First-principles data

melt-quenched amorphous In22.3Ga6.9Zn6.9Si4.5O59.5 / r2SCAN with HSE06's shift (remark: a learned potential made the glass) / refractive index at 633 nm 1.994
melt-quenched amorphous SiN:H (43 at.% Si, 31 at.% N and 26 at.% H, ρ = 2.597 g/cm³) / r2SCAN with HSE06's shift (remark: a learned potential made the glass; this method failed a lab check: refractive index) / refractive index at 633 nm 2.687
melt-quenched amorphous Sn17.7Zn14.1In7.5O60.7 / r2SCAN with HSE06's shift (remark: a learned potential made the glass) / refractive index at 633 nm 2.086
melt-quenched amorphous SiC:H (74 at.% Si, 5 at.% C and 21 at.% H, ρ = 2.117 g/cm³) / r2SCAN with HSE06's shift (remark: a learned potential made the glass; this method failed a lab check: refractive index) / refractive index at 633 nm 3.889
melt-quenched amorphous Ga24.5In6Zn5.2Si4.4O59.8 / r2SCAN with HSE06's shift (remark: a learned potential made the glass) / refractive index at 633 nm 1.874
melt-quenched amorphous In21.7Ga11.3Hf5.8O61.2 / r2SCAN with HSE06's shift (remark: a learned potential made the glass) / refractive index at 633 nm 2.055
melt-quenched amorphous SiN:H (42 at.% Si, 39 at.% N and 19 at.% H, ρ = 2.081 g/cm³) / r2SCAN with HSE06's shift (remark: a learned potential made the glass; this method failed a lab check: refractive index) / refractive index at 633 nm 2.103
melt-quenched amorphous Zn12.1Sn10.9Al8.9Ga8.5O59.8 / r2SCAN with HSE06's shift (remark: a learned potential made the glass) / refractive index at 633 nm 1.923